Crystal & Space group & System & Theory & Remark & Result \\
\hline
(110) L10 NiCu surface & - & thickness t = 3.5 Å & DFT (PBEsol) & - & density of states within about 0.2 eV of the Fermi level 1.760 states/eV per atom; spin polarisation near the Fermi level -73.27 %; largest spin moment on one atom 0.527 μB \\
3R-MoSe$_2$ & R3m & sheet, 3 ML & PBE+D3(BJ) & - & mean electron effective mass 0.67 electron masses \\
Hf$_2$SSe$_2$Te & Pm & sheet, 4 ML & PBE+rVV10L & doubtful & density of states within about 0.2 eV of the Fermi level 0.104 states/eV per atom \\
RbPb2AsBr2 & P-6m2 & - & MACE-MPA-0 (machine-learned potential) & - & elastic constant C44 13.45 GPa; Poisson's ratio (Hill average) 0.301; longitudinal speed of sound in a polycrystal 2.579 km/s; transverse speed of sound in a polycrystal 1.375 km/s; elastic Debye temperature 139.4 K \\